First-principles data

| Crystal | Space group | System | Functional | Lowest ω_opt(Γ) (< 0 if imaginary) [cm^-1] |
|---|---|---|---|---|
| GdVO4 (gadolinium vanadium oxide) | P4/nbm | uniaxial strain ∥ [110]: -3% | HISS | 110.5 |
| intermetallic Mg5CdPt4Au2 | I4/mmm | at 5 GPa | DFT-PBEsol | 67.48 |